clean Ti(0001), C atom (in C5HF4O2; bonded to 2 C and O, and to Ti of the surface) of reacted hexafluoroacetylacetone (enol) (split into C5HF4O2 (on Ti), 2 × F (on Ti) and H (on Ti)), coverage = 0.84/nm2 by r2SCAN ΔSCF on r2SCAN+rVV10 geometries (remark: its lab check passed, but had no case like this; other products may be lower) => core-level C 1s binding energy (from the Fermi level, calibrated to one measured line) 286.48 eV
Ga-Zn-O in the amorphous phase (Ga:Zn at. ratio 2:1), O atom (bonded to 3 Ga; 2.83 Å from the defect) at an O vacancy with one H 2.3 Å away (charge -1; as H on metal; the missing O was bonded to 2 Ga and 1 Zn; the metals nearest to the vacant site are Zn at 1.2 Å, Ga at 1.7 Å, Ga at 2.5 Å, Ga at 3.0 Å and Ga at 3.1 Å) by LAK on r2SCAN geometries (remark: such values missed their lab check; a learned potential made the glass; metals trap two of the electrons) => quadrupole coupling C_Q of ¹⁷O 6.14 MHz
reaction SiH2Cl2* → SiH2Cl* + Cl* on Si-terminated PtSi(011) (axes b < a < c) precovered with 6.3 Cl per nm², slab cell with a surface area of 1.58 nm² by harmonic transition-state theory on rev-vdW-DF2 (remark: this method missed its lab check on clean surfaces' barriers; the layer rearranges into a higher form than its reference, and a lower one may exist; the surface itself rearranges; the barrier may be too high, as the path starts above the reactants' lowest state) => log10 of the backward rate constant in s⁻¹ (300 °C, per site at unit coverages) 0.1
ScAl (space group Pm-3m), V migration by the vacancy mechanism, on Sc's site, paired with a vacancy of Sc, rich limits set by the pure elements or spontaneous vacancies, ignoring other compounds by PBEsol on r2SCAN geometries (remark: the same calculation in r2SCAN missed its lab check; the whole cell distorts, so it may depend on the cell's size; an upper bound; diffusion in real samples may be far faster) => activation energy of diffusion with equilibrium vacancies (Sc-rich) 2.68 eV, activation energy of diffusion with equilibrium vacancies (Al-rich) 1.75 eV
TiB2 (space group No. 191), migration of the fluorine interstitial, direction of maximum diffusivity, lying in (001), in 1 bar HF + 1 bar H2, extrapolated from the dilute limit ignoring compound formation by RPBE + harmonic transition-state theory on rescaled r2SCAN geometries and vibrations (remark: not checked against measurements) => log10 of the permeability in atoms/(m s) (100 °C) -89.1, log10 of the permeability in atoms/(m s) (400 °C) -41.5, log10 of the permeability in atoms/(m s) (800 °C) -19.4
amorphous Al2O3 sandwiched between TaN(001) electrodes with 4.8 additional O atoms/nm², N atom (bonded to 5 Ta at 2.10 to 2.20 Å; 3.0 Å from the defect's centre; in the electrode's outer plane) at C on O's site (2.1 Å into the amorphous Al2O3 from the electrode's outer plane) in a stack by r2SCAN ΔSCF (remark: atoms' shifts narrowly missed their lab check; one small model of the interface; the stack has a lower, rebuilt form) => core-level N 1s binding energy (from the Fermi level, calibrated to one measured line) 397.61 eV, core-level N 1s binding-energy shift (relative to the mean line inside the electrode without the defect) -0.54 eV
cubic BAs (space group No. 216), Rh_{B} defect by DD-RSH-CAM => emission width at 300 K (electron capture at charge +1) 0.36 eV
WS2, recoiling W atom, 2H phase, CN = 6 (S), 150-atom supercell, T = 0 K, r2SCAN+rVV10 lattice parameters, v₀ ∥ [-1 0.52 0.48 0.11], 36° from a bond axis, miss distance 0.9 Å to the W atom 3.0 Å ahead by r2SCAN molecular dynamics => greatest kinetic energy of any other atom (after a recoil of 32.6 eV) 10.4 eV, greatest kinetic energy of any other atom (after a recoil of 35.7 eV) 11.8 eV
chlorine diffusion along the Σ=5 (001) twist boundary of face-centred cubic Rh by r²SCAN (remark: this method missed its lab check; may depend on the cell's width) => migration barrier of the Cl interstitial or interstitialcy (along [310]) 1.29 eV, migration barrier of the Cl interstitial or interstitialcy (along [-130]) 1.29 eV
gas-phase reaction between VOCl3 and BCl3 yielding the addition product V(BCl2O)Cl4 by PW6B95-D3(BJ)//ωB97X-D3(BJ) (remark: not checked against measurements) => transition-state enthalpy at 298 K (relative to the separated reactants, singlet path, step 1 of 2) 45.9 kJ/mol
hydroxyl-covered MgO(111) bearing 13.1 bridge-bonded OH per nm², Zr atom (bonded to 4 Cl, and to 3 O of the surface) of intact adsorbed ZrCl4, coverage = 1.09/nm2 by PBEsol ΔSCF on r2SCAN+rVV10 geometries (remark: its lab check passed, but had no case like this; its calibration, in a metal, may not carry over; less sure for a transition metal in a compound) => core-level Zr 3d5/2 binding energy (from the vacuum level of the adsorbate-free surface, calibrated to one measured line) 184.61 eV
wurtzite GaN, Ge_{Ga}–V_{Ga} pair, spin state with total moment 2 μB for defect charge 0 and 1 μB for defect charge -1 by HSE => transition level above valence band (0/-1) 1.46 eV, transition level below conduction band (0/-1) 1.75 eV
amorphous InGaZnO4 with 6.9 OH per nm², band of the antisymmetric C-H stretch of CH3 bonded to Si (4 modes per cell) at the reacting site before the step O-H* + O-SiMe2(NMe2)* → (O)2SiMe2* + HNMe2 (earlier: SiMe2(NMe2)2 binds at O-H and loses NMe2 as HNMe2), 1.2 nm² cell by r2SCAN+rVV10 (remark: such values missed their lab check in r2SCAN+rVV10; one small patch, and a learned potential made the glass) => harmonic wavenumber of the band's lowest mode 3076 cm-1, harmonic wavenumber of the band's highest mode 3105 cm-1
amorphous In-Ga-Zn oxide (In:Ga:Zn = 2:1:3), Zn atom (neighbours O at 1.88, 2.00 and 2.08 Å; H at 1.62 Å; nearest metal In at 2.82 Å; 1.62 Å from the defect) at interstitial H (charge -1; as H on metal; nearest metals Zn at 1.6 Å, In at 1.9 Å, Zn at 2.4 Å, Zn at 2.5 Å and Ga at 2.9 Å) by r2SCAN ΔSCF (remark: not checked against measurements; a learned potential made the glass; usually not the lowest form at this charge; without the cell's charged background, about 0.2 eV higher per unit of positive charge) => core-level Zn 2p binding-energy shift (relative to its element's mean in the defect-free film) 0.39 eV
amorphous In-Zn oxide (In:Zn = 2:1), O atom (bonded to 3 In and 1 Zn; 3.48 Å from the defect) at interstitial H (charge -1; as a hydroxyl; nearest metals Zn at 2.4 Å, Zn at 2.6 Å, In at 2.7 Å, In at 2.8 Å and In at 2.8 Å) by LAK on r2SCAN geometries (remark: such values missed their lab check; a learned potential made the glass; it may ionize in a larger cell; metals trap two of the electrons, and in HSE06 such forms are almost never as stable as charge +1) => quadrupole coupling C_Q of ¹⁷O -1.24 MHz
hydroxyl-terminated α-Al2O3(0001) (15.3 μ-OH/nm²), band of the O-H stretch of weakly hydrogen-bonded OH bonded to two Al (the lower in wavenumber of 2 such; 2 modes per cell) at the reacting site after the step Ru(chd)(CO)3 → Ru(chd)(CO)2* + CO (chd = 1,3-cyclohexadiene), 1.4 nm² per periodic cell by GGA-PBEsol (remark: such values missed their lab check in r2SCAN+rVV10; the product may have lower forms) => harmonic wavenumber (intensity-weighted mean) 3584 cm-1
polar orthorhombic (Pca21) ZrO2 with Ca on 6.25% of the cation sites and Nb on 12.5% of the cation sites, stress-free, one quasi-random Zr26Nb4Ca2O64 cell by GGA-PBEsol => mean static permittivity (at fixed strain) 29.5, static permittivity along the long axis a (at fixed strain) 24.2, static permittivity along b (at fixed strain) 34.3, static permittivity along the polar axis c (at fixed strain) 30.0
O dangling bond (backed by one Si) with Cl in place of the O near the interface of SiO2 on Si0.75Ge0.25(001) strained to Si, 5.4 angstroms inside the SiO2 (amorphous) from interface 1 by HSE (remark: one site in one model; shallow levels aren't counted) => stable charge across the gap of Si0.75Ge0.25 0.00 e
AlN(0001) with 0.75 ML OH and 0.25 ML H2O on the top-layer Al sites, etch step *Al + *OH + HCl(g) → *Al-Cl + H2O(g) (HCl turning OH into H2O), A_cell = 1.00 nm² by r2SCAN+rVV10 (remark: not checked against measurements; a higher saddle may lie on the way; other bonds change too; the polar slab has an unscreened field; the saddle covers only a later part of the step; the saddle covers only part of the step; the saddle may be that of another motion; the surface is metastable, as it has a lower form) => reverse barrier (from the adsorbed products) 0.19 eV
bixbyite In2O3 (space group Ia-3), Ti on In's site next to a vacancy of In, on the In site with 6 O neighbours at a mean 2.18 Å and the In site with 6 O neighbours at a mean 2.19 Å, net spin 1 μB at charge +1 and 0 μB at charge 0 by DD-r2SCAN (remark: one charge is never the lowest (negative U)) => mass-weighted displacement ΔQ between the charge states (+1/0) 3.43 amu^½ Å, largest displacement of an atom between the charge states (+1/0) 0.14 Å
YCoGe2 (space group No. 63), (011)-oriented single crystal, current direction [100], completely diffuse boundary scattering at the surfaces by r2SCAN + a Boltzmann size-effect model (remark: not checked against measurements; its bulk resistivity comes from a calculation that missed its lab check) => thin-film resistivity at 295 K (5 nm thick) 31.3 μΩ cm, thin-film resistivity at 295 K (10 nm thick) 24.0 μΩ cm, thin-film resistivity at 295 K (20 nm thick) 20.3 μΩ cm
cristobalite-like GeSe2 (space group I-42d), Rh on Ge's site by DD-RSH-CAM => highest stable charge 1 e, lowest stable charge -3 e
In-Ga-O in the amorphous phase (In:Ga at. ratio 3:1), In atom (bonded to 6 O; 2.63 Å from the defect) at interstitial H (charge +1; as a hydroxyl; nearest metals Ga at 2.4 Å, In at 2.6 Å, In at 2.7 Å, In at 3.4 Å and In at 3.6 Å) by r²SCAN (remark: such values missed their lab check, which had only other elements; a learned potential made the glass; the sign means little, as η is near 1) => quadrupole coupling C_Q of ¹¹⁵In 231 MHz, field-gradient asymmetry η 0.90
non-polar orthorhombic (Pbcn) HfO2 with Y on 6.25% of the cation sites and V on 6.25% of the cation sites, stress-free, one quasi-random Hf28Y2V2O64 cell by HSE06 on r2SCAN+rVV10 geometries (remark: not checked against measurements) => energy relative to the polar Pca21 phase -24.2 meV per formula unit
BN (space group No. 216), B_{N} defect, charge 0, spin 1, about Cs symmetry, nucleus: N with 4 B at 1.56 to 1.57 Å, 2.53 Å from the atom with the most spin, mean of 2 alike by HSE (remark: the ground state is unsure) => isotropic ¹⁴N hyperfine coupling a 4.91 MHz, axial ¹⁴N hyperfine coupling b (A∥ = a + 2b) 1.48 MHz, quadrupole coupling eQVzz/h of ¹⁴N -0.19 MHz, field-gradient asymmetry η 0.20, net spin on the atom (in its Voronoi cell) 0.048 electrons, net s spin on the atom (in its PAW sphere) 0.004 electrons
Ta (space group Im-3m), He trapped at a vacancy, He next to 14 Ta by r²SCAN => shortest He-Ta distance 2.82 Å, distance of He from the nearest ideal Ta site (a vacated one) 0.00 Å
the reaction CH3CO* → CH3C* + O* on Al/Cu-terminated η2-CuAl(001) (axes b < c < a) by optB88-vdW//rev-vdW-DF2 (remark: the same calculation in rev-vdW-DF2 missed its lab check) => activation barrier from the adsorbed reactant 0.69 eV
SiH2Cl2* dissociation into SiH2Cl* and Cl* on Si-terminated TaSi2(10-12) with 7.9 preadsorbed Br atoms per nm², slab cell with a surface area of 1.53 nm² by harmonic transition-state theory on optB88-vdW//rev-vdW-DF2 (remark: the same calculation in rev-vdW-DF2 missed its lab check on clean surfaces' barriers; the surface itself rearranges; the layer rearranges into a lower form than its reference; the layer rearranges into a higher form than its reference, and a lower one may exist; an adsorbed state may be short-lived; the layer has a lower arrangement that the search missed; may include a further rebuilding of the surface; only an estimate, as no saddle converged) => log10 of the backward rate constant in s⁻¹ (300 °C, per site at unit coverages) -3.0
zinc blende InP (space group No. 216), O_{P}–H_{i} pair, charge +1, spin 1/2, about C3v symmetry, nucleus: O with 1 H at 0.99 Å and 3 In at 2.39 to 2.41 Å, part of the defect, 0.99 Å from the atom with the most spin by r2SCAN on HSE06 geometries (remark: this charge is never the stable one) => quadrupole coupling eQVzz/h of ¹⁷O -4.09 MHz, net spin on the atom (in its Voronoi cell) 0.069 electrons
monoclinic ZrO2(-111) hydroxylated to 4.5 bridged OH groups/nm², O atom (bonded to H and S; donating an H bond to O) of intact adsorbed MeSO3H, coverage = 0.75/nm2 by HSE06 ΔSCF on r2SCAN+rVV10 geometries (remark: not checked against measurements; at best metastable, as a reacted form is lower; a bond of the surface opens) => core-level O 1s binding-energy shift (relative to O bonded to H and S in gaseous MeSO3H) -2.44 eV
Ga-Zn-O in the amorphous phase (Ga:Zn at. ratio 1:2), Zn atom (bonded to 4 O; 3.50 Å from the defect) at interstitial H (charge -1; as a hydroxyl; nearest metals Ga at 2.4 Å, Ga at 2.5 Å, Zn at 2.8 Å, Ga at 2.8 Å and Zn at 3.3 Å) by r²SCAN (remark: such values missed their lab check; a learned potential made the glass; it may ionize in a larger cell; metals trap two of the electrons, and in HSE06 such forms are almost never as stable as charge +1; includes a lasting rearrangement of the glass) => quadrupole coupling C_Q of ⁶⁷Zn 37.8 MHz, field-gradient asymmetry η 0.31
adsorbate-free GaAs(110), reaction MeOH → OMe* + H* (dissociative adsorption), in-plane supercell area 1.35 nm² by r2SCAN+rVV10 (remark: this method missed its lab check on barriers) => activation barrier (from the adsorbed state) 1.50 eV, transition-state energy (relative to the separated reactants) 0.49 eV, reverse barrier 0.56 eV